Calculations on the reaction O-H* + Mo(NtBu)2(NMe2)2 → O-Mo(NtBu)2(NMe2)* + HNMe2 (Mo(NtBu)2(NMe2)2 = bis(tert-butylimido)bis(dimethylamido)molybdenum) on amorphous HfO2 with 6.7 OH per nm² (2.39 nm² cell, gas at 10 Pa) with transition-state theory on rev-vdW-DF2//r²SCAN+rVV10 (remark: this method missed its lab check on sticking probabilities; one patch of a glass that a learned potential made) yield an Arrhenius activation energy of the reaction from the adsorbed state at 250 °C of 0.10 eV, a log k (base 10, k in s⁻¹) for the surface reaction from the adsorbed state at 250 °C of 12.4, a log10 k<sub>r</sub> (reverse reaction, k<sub>r</sub> in s⁻¹) at 250 °C of 6.7 and a log10 of the reactive sticking probability at 250 °C of -0.7.
Calculations on the reaction [C4H12NSi]* + CoCp(CO)2 → [C4H12NSi]Co(C5H5)(CO)* + CO (CoCp(CO)2 = dicarbonyl(cyclopentadienyl)cobalt) at a full inhibitor layer of bis(dimethylamino)dimethylsilane (bound by SiMe2(NMe2)2 + H* → SiC4H12N* + C2H7N; 2.1 per nm²) on amorphous SiO2 with 4.1 OH per nm² (1.45 nm² cell, gas at 10 Pa) with transition-state theory on rev-vdW-DF2//r²SCAN+rVV10 (remark: not checked against measurements; one patch of a glass that a learned potential made; the slab has a lower form; with estimated vibrations) yield a log10 of net reaction events per site per second at 150 °C, disregarding competing reactions of -19.3, a log10 of net reaction events per site per second at 250 °C, disregarding competing reactions of -15.7 and a log10 of net reaction events per site per second at 350 °C, disregarding competing reactions of -13.3.
With transition-state theory on optB88-vdW//r²SCAN+rVV10, we obtain for the reaction [CH3O3S]* + MoCl5 → Cl* + [CH3O3S]MoCl4* at a full inhibitor layer of methanesulfonic acid (bound by MeSO3H → CH3SO3* + ½ H2; 5.6 per nm²), less one molecule per cell, on bare TiN(100) (1.78 nm² cell, gas at 10 Pa) (remark: not checked against measurements; each molecule is taken to wait as the bound ion; from a constrained structure, not a true saddle; the adsorbed precursor is ionized, so this holds only at about one per cell; the final products' energy is unknown; with estimated vibrations) a log10 of net reaction events per site per second at 250 °C, disregarding competing reactions of -28.8, a log10 of net reaction events per site per second at 400 °C, disregarding competing reactions of -22.7 and a log10 of net reaction events per site per second at 550 °C, disregarding competing reactions of -19.0.
With transition-state theory on rev-vdW-DF2//r²SCAN+rVV10, we obtain for the reaction [C6H5N]H* + Mo(NtBu)2(NMe2)2 → [C6H5N]Mo(NtBu)2(NMe2)* + HNMe2 (Mo(NtBu)2(NMe2)2 = bis(tert-butylimido)bis(dimethylamido)molybdenum) at a full inhibitor layer of aniline (bound by aniline → C6H6N* + ½ H2; 2.7 per nm²), less one molecule per cell, on clean W(110) (1.48 nm² cell, gas at 10 Pa) (remark: not checked against measurements; with estimated vibrations) a log10 of net reaction events per site per second at 150 °C, disregarding competing reactions of -2.6, a log10 of net reaction events per site per second at 250 °C, disregarding competing reactions of -3.4 and a log10 of net reaction events per site per second at 350 °C, disregarding competing reactions of -3.9.
Calculations on the reaction [C4H9S]* + Si(OH)(OtBu)3 → OH* + [C4H9S]Si(OtBu)3 (Si(OH)(OtBu)3 = tris(tert-butoxy)(hydroxy)silane) at a full inhibitor layer of butanethiol (bound by BuSH → C4H9S* + ½ H2; 6.1 per nm²), less one molecule per cell, on clean Cu(111) (1.48 nm² cell) with rev-vdW-DF2//r²SCAN+rVV10 (remark: not checked against measurements; a surface atom is drawn up, over an unknown barrier; an inhibitor lifts off the surface, over an unknown barrier; from a constrained structure, not a true saddle) yield an energy of the transition state with respect to the separated reactants of 3.29 eV and an E<sub>TS</sub> − E<sub>IS</sub>, with the adsorbed state as initial state (IS) of 3.84 eV.
Calculations on the reaction [C6H5N]H* + Ru(EtCp)2 → [C6H5N]Ru(EtCp)* + EtCpH (Ru(EtCp)2 = bis(ethylcyclopentadienyl)ruthenium) at a full inhibitor layer of aniline (bound by aniline → C6H6N* + ½ H2; 3.3 per nm²) on clean Ru(10-10) (0.92 nm² cell) with rev-vdW-DF2//r²SCAN+rVV10 (remark: not checked against measurements; a spectator ligand has slipped on or left its metal; its electronic state is in doubt; r2SCAN+rVV10's magnetism here may be an artefact) yield a reaction energy before product desorption, relative to the separated reactants of 2.39 eV.
With r²SCAN+rVV10, we obtain for dicarbonyl(methylcyclopentadienyl)(nitrosyl)molybdenum adsorbed on a full inhibitor layer of aniline (bound by aniline → C6H6N* + ½ H2; 2.6 per nm²) on clean Mo(110) (1.54 nm² cell) a nearest-neighbour distance from the molecule's O to inhibitor H of 2.22 angstrom, an elevation of the precursor's Mo above the highest non-hydrogen atom of the undisturbed layer of 3.7 angstrom and a net QTAIM (Bader) charge of the adsorbed species of -0.03 e.